Crystal	Symmetry	System	Method	Result
Ag2U3S8	C2/m	-	r2SCAN+rVV10 shifted to the HSE06 gap	calculated onset above band gap 0.08 eV; onset of direct absorption at 10 per μm 0.46 eV; direct absorption at 589 nm 14 per μm; efficiency of an ideal solar cell 0.5 μm thick by direct absorption 6.3 %
La8CoAu2	C2/m	-	r²SCAN	quadrupole coupling size (Au) 256 MHz; highest NQR line (Au) 133 MHz
La3IrPt	C2/m	193Ir Mössbauer spectrum	r²SCAN	quadrupole splitting (Ir) -1.71 mm/s; field gradient Vzz (Ir) -10.0 ×10²¹ V/m²; field gradient's asymmetry (Ir) 0.81
GaCrF3	P-1	-	r2SCAN+U+rVV10 shifted to the HSE06 gap	refractive index at 589 nm 3.21; birefringence at 589 nm 3.912